First-principles data

HSEsol run on Nb2TiSnS4Se4 (C2/m) (remark: doubtful: it includes the strain energy of another functional's geometry) finished: mixing energy relative to NbSnS2Se2 and NbTiS2Se2 in the P-3m1 structure = 28.05 meV atom⁻¹